DFT results

- Cu₂Se₃SnTeZn (Cm), +2.4% equibiaxial strain in (001), other strain components zero: PET-MAD-S 1.6 (machine-learned potential) (remark: without LO-TO splitting) top optical phonon 198 cm-1
- SrScIr4 (F-43m): DFT (PBEsol) lowest optical phonon at the zone centre (negative if imaginary) 67.30 cm⁻¹